MgTe [#166], two-dimensional crystal, 1 layer / rMS-RPBEl / ionization potential: 6.0 eV
SrRhGa₃ [#107] / rev-vdW-DF2 / DOS within ~0.4 eV of E_F: 0.505 states/eV per atom
ZrO₂ [#137], Ru_Zr center, 1 in 16 / HSE06 / theoretical maximum bandgap in the neighbourhood of the Fermi energy: 2.416 eV / theoretical E_gap (HOMO-LUMO): 2.416 eV / M_tot per cell: 2 Bohr magnetons / maximum spin magnetic moment on a single atom: 1.292 Bohr magnetons; vs experiment: undoped ZrO2 (tetragonal, P42/nmc): band gap = 5.8 eV
CePd₂Al₃ [#191], Si_Al center, 16.7% Si / LDA / DOS within ~0.4 eV of E_F: 1.664 states/eV per atom / spin polarization near the Fermi level: 29.56 % / M_tot per cell: 0.731 Bohr magnetons / maximum spin magnetic moment on a single atom: 0.336 Bohr magnetons